DFT results

At the r²SCAN level, Cu₃Li₄PS₃ in P3m1 (no spin) shows a formation energy from the elements of -0.7 eV atom⁻¹.